Simulation summary

gas-phase ion-pair formation e⁻ + Ru(allyl)(cod) → Ru(cod)⁺ + allyl⁻ + e⁻, cod: 1,5-cyclooctadiene; r2SCAN-D4//ωB97X-D3(BJ) (remark: not checked against measurements); thermochemical threshold Eth(0 K) 8.50 eV
gas-phase dissociative ionization e⁻ + Nb(NtBu) → Nb⁺ + NtBu + 2 e⁻; r2SCAN-D4//ωB97X-D3(BJ) (remark: not checked against measurements; an atom's spin-orbit lowering may be too small); thermochemical threshold Eth(0 K) 12.16 eV
gas-phase dissociative electron attachment e⁻ + Si(nPr)(OMe)3 → Si(nPr)(OMe)2⁻ + OCH3; ωB97M-V//ωB97X-D3(BJ) (remark: not checked against measurements); thermochemical threshold Eth(0 K) 3.97 eV
gas-phase dissociative ionization e⁻ + GeEt4 → GeEt3⁺ + C2H5 + 2 e⁻; PBE0-D3(BJ)//ωB97X-D3(BJ) (remark: not checked against measurements); thermochemical threshold Eth(0 K) 9.17 eV
gas-phase dissociative ionization e⁻ + Zn(OtBu) → Zn + OtBu⁺ (rearranged) + 2 e⁻; PBE0-D3(BJ)//ωB97X-D3(BJ) (remark: not checked against measurements); thermochemical threshold Eth(0 K) 7.13 eV
dissociative electron capture by gaseous MoOCl₃ to give MoCl₃ + O⁻; r2SCAN-D4//ωB97X-D3(BJ) (remark: not checked against measurements); thermochemical threshold Eth(0 K) 4.81 eV
the gas-phase dissociative electron attachment e⁻ + NbF2Cl3 → NbFCl3⁻ + F; B2GP-PLYP-D3(BJ)//ωB97X-D3(BJ) (remark: not checked against measurements); thermochemical threshold Eth(0 K) 2.53 eV
gas-phase dissociative electron attachment e⁻ + Ir(allyl) → Ir⁻ + allyl; B2GP-PLYP-D3(BJ)//ωB97X-D3(BJ) (remark: not checked against measurements; includes a large, rough spin-orbit shift); thermochemical threshold Eth(0 K) 1.86 eV
gas-phase electron-impact dissociative ionization AsFCl + e⁻ → F⁺ + AsCl + 2e⁻; B2GP-PLYP-D3(BJ)//ωB97X-D3(BJ) (remark: not checked against measurements); thermochemical threshold Eth(0 K) 21.69 eV
gas-phase dissociative ionization e⁻ + MoMeF3 → MoMeF2⁺ + F + 2 e⁻; B2GP-PLYP-D3(BJ)//ωB97X-D3(BJ) (remark: not checked against measurements); thermochemical threshold Eth(0 K) 13.51 eV
the gas-phase dissociative ionization e⁻ + NEtMe → CH3CH2NCH2⁺ + H + 2 e⁻, parent molecule: ethylmethylaminyl radical; B2GP-PLYP-D3(BJ)//ωB97X-D3(BJ) (remark: not checked against measurements); thermochemical threshold Eth(0 K) 10.25 eV
gas-phase dissociative electron attachment e⁻ + SnMe(NH2)3 → SnMe(NH2)2 + NH2⁻; PBE0-D3(BJ)//ωB97X-D3(BJ) (remark: not checked against measurements); thermochemical threshold Eth(0 K) 2.48 eV
gas-phase electron-impact dissociative ionization CFI₂ + e⁻ → F⁺ + CI₂ + 2e⁻; PBE0-D3(BJ)//ωB97X-D3(BJ) (remark: not checked against measurements); thermochemical threshold Eth(0 K) 21.86 eV
dissociative attachment (e + TaCl → Ta + Cl⁻, gas phase); PBE0-D3(BJ)//ωB97X-D3(BJ) (remark: not checked against measurements; a ground state's spin is unsure; an atom's spin-orbit lowering may be too small); thermochemical threshold Eth(0 K) 0.81 eV
dissociative electron capture by gaseous ReO₂Cl to give ReO₂ + Cl⁻; PBE0-D3(BJ)//ωB97X-D3(BJ) (remark: not checked against measurements); thermochemical threshold Eth(0 K) 1.15 eV
dissociative electron attachment to gas-phase (GaH₃)2 yielding GaH₃⁻ and GaH₃; ωB97M-V//ωB97X-D3(BJ) (remark: not checked against measurements); thermochemical threshold Eth(0 K) 0.72 eV
gas-phase dissociative ionization e⁻ + SiH(vinyl) → SiH⁺ + C2H3 + 2 e⁻; B2GP-PLYP-D3(BJ)//ωB97X-D3(BJ) (remark: not checked against measurements); thermochemical threshold Eth(0 K) 11.46 eV
gas-phase dissociative electron attachment e⁻ + Si(OH)(OEt) → Si(OEt) + OH⁻; PBE0-D3(BJ)//ωB97X-D3(BJ) (remark: not checked against measurements); thermochemical threshold Eth(0 K) 3.55 eV
the gas-phase ion-pair formation e⁻ + Mo(O2CH) → Mo⁺ + O2CH⁻ + e⁻; r2SCAN-D4//ωB97X-D3(BJ) (remark: not checked against measurements); thermochemical threshold Eth(0 K) 7.67 eV
gas-phase dissociative electron attachment e⁻ + SiH(NHtBu)2 → SiH(NHtBu) + NHtBu⁻; r2SCAN-D4//ωB97X-D3(BJ) (remark: not checked against measurements); thermochemical threshold Eth(0 K) 1.90 eV
dissociative electron capture by gaseous MoHCl to give MoH + Cl⁻; ωB97M-V//ωB97X-D3(BJ) (remark: not checked against measurements); thermochemical threshold Eth(0 K) 0.37 eV
gas-phase dissociative electron attachment e⁻ + SiCl2(SMe2) → SiCl2⁻ + Me2S; B2GP-PLYP-D3(BJ)//ωB97X-D3(BJ) (remark: not checked against measurements); thermochemical threshold Eth(0 K) -0.38 eV
dissociative attachment process e + AsCl₂(NCO) → Cl + AsCl(NCO)⁻ in the gas phase; CCSD(T)//ωB97X-D3(BJ) (remark: not checked against measurements); thermochemical threshold Eth(0 K) 1.28 eV
gas-phase electron–ZnCl(OH) collision process yielding the Zn(OH)⁺ fragment ion, a neutral Cl atom and 2 free electrons; r2SCAN-D4//ωB97X-D3(BJ) (remark: not checked against measurements); thermochemical threshold Eth(0 K) 13.31 eV